| crystal | space group | method | difference between the minimum direct gap and the fundamental gap in PBEsol-1/2 [eV] |
|---|---|---|---|
| Sr3Ga2N4 | Pnna | PBEsol-1/2 | 0.04 |
| AgCdInS3 | Cm | PBEsol-1/2 | 0.00 |
| Cs3Cd2F7 | I4/mmm | PBEsol-1/2 | 0.45 |